Within DFT (PBEsol), chromium impurity at the CSL Σ3 (112)[1$\bar{1}$0] symmetric tilt boundary in face-centred cubic rhodium (one impurity atom per 0.71 nm²) (remark: the same calculation in r2SCAN missed its lab check) is found to have a segregation energy from a substitutional site in bulk Rh (negative if bound) (most stable site) of 0.02 eV.